First-principles data

With r2SCAN+rVV10, we obtain for Ba16GeS32Sn7 (#1) a formation energy of -1.71 eV/atom.